When CdHgZnSe3 [P3m1, No. 156] is calculated with PBE+D3(BJ), the K_0 is 53 GPa.
We ran PET-OMat-S (machine-learned potential) on CdHgSTe [P2, No. 3] and found that its K_0 is 28 GPa.
We ran MACE-MPA-0 (machine-learned potential) on Sc4AlN5 [R-3m, No. 166] and found that its K_0 is 209 GPa.
We ran DFT (r2SCAN) on In2BP2As [P3m1] and found that its K_0 is 73 GPa.
We ran MACE-MPA-0 (machine-learned potential) on NaHTeO4 [P21/c] and found that its K_0 is 20 GPa.
When LaSc2S4Br [P4/mmm, No. 123] is calculated with DFT (r2SCAN), the K_0 is 57 GPa.
We ran SevenNet-0 (machine-learned potential) on VFeNi6 [Cmmm, No. 65] and found that its K_0 is 164 GPa.
We ran PET-OMat-S+D3(BJ) (machine-learned potential) on CdSiN2 [R3m, No. 160] and found that its K_0 is 145 GPa.
When VSn3S7Te [R3m, No. 160] is calculated with SevenNet-0 (machine-learned potential), the K_0 is 32 GPa.
When L12 NiAu3 [Pm-3m, No. 221] is calculated with DFT-PBE, the K_0 is 145 GPa.
When MoGeSi [Cm, No. 8] is calculated with MACE-MPA-0 (machine-learned potential), the K_0 is 189 GPa.
When Al5As3Sb2 [C2] is calculated with PET-OMAD-S+D3(BJ) (machine-learned potential), the K_0 is 64 GPa.
When Ta2WVP4 [P3m1, No. 156] is calculated with SevenNet-l3i5 (machine-learned potential), the K_0 is 215 GPa.
We ran PET-OMat-S (machine-learned potential) on LiBiS2 [R-3m] and found that its K_0 is 43 GPa.
We ran MACE-MPA-0 (machine-learned potential) on Ga2Ge2O7 [Fd-3m] and found that its K_0 is 178 GPa.
We ran DFT-PBEsol on SnGeS2 [Cm, No. 8] and found that its K_0 is 49 GPa.
When copper tantalum telluride [P-43m, No. 215] is calculated with DFT-PBEsol, the K_0 is 36 GPa.
We ran DFT-PBEsol on HfGeO4 [C2/m] and found that its K_0 is 150 GPa. In experiments on HfGeO4 (I41/a), the bulk modulus is 242 GPa.
We ran SevenNet-0 (machine-learned potential) on CsCl-type LiAg and found that its K_0 is 40 GPa.
When Bi2CoFeO6 [R3, No. 146] is calculated with MACE-MPA-0 (machine-learned potential), the K_0 is 73 GPa.
We ran GFN1-xTB (tight binding) on GeSi11 [Pmm2, No. 25] and found that its K_0 is 83 GPa.
We ran DFT-PBE on YIn2GaN4 [Cm, No. 8] and found that its K_0 is 122 GPa.
We ran MACE-MPA-0 (machine-learned potential) on zirconium oxide sulfide [P-4m2, No. 115] (remark: doubtful: the cell is unstable against strain in DFT) and found that its K_0 is 46 GPa.
We ran PET-MAD-S 1.6 (machine-learned potential) on NbMoCN [P3m1, No. 156] and found that its K_0 is 268 GPa.
When ScTiIr6B [F-43m, No. 216] is calculated with MACE-MPA-0 (machine-learned potential), the K_0 is 283 GPa.
When La3Si2N3O4 [Immm, No. 71] is calculated with PET-OMAD-S (machine-learned potential), the K_0 is 170 GPa.
We ran GFN1-xTB (tight binding) on AgCuCl2 [P3m1, No. 156] (on the lattice of AgCuBr2) and found that its K_0 is 22 GPa.
When Zn4S3Te [P3m1] is calculated with MACE-MPA-0 (machine-learned potential), the K_0 is 57 GPa.
When HfSi3O8 [P2/m] is calculated with r²SCAN+D3(BJ)-ATM, the K_0 is 290 GPa.
We ran GFN1-xTB (tight binding) on WZrSSe3 [P3m1] (remark: doubtful: it relaxed to a cell whose proportions differ from the given one's by over 8%) and found that its K_0 is 52 GPa.
We ran PET-OMAD-S (machine-learned potential) on In2GaSb3 [I-4m2] and found that its K_0 is 44 GPa.
We ran PET-OMat-S (machine-learned potential) on La2FeMnO6 [Fm-3m, No. 225] and found that its K_0 is 113 GPa.